DFT results

1. α-cristobalite SiO2(101) with 4.9 single Si-OH groups per nm², reaction O-Mn(EtCp)* + H2S → O-Mn(SH)* + EtCpH (co-reactant's ligand exchange; following O-H* + Mn(EtCp)2 → O-Mn(EtCp)* + EtCpH; the grafted Mn is bonded to one O and one OH of the surface), 1.63 nm² slab cell: r²SCAN+rVV10 length of the new Mn-S bond in the product 2.28 Å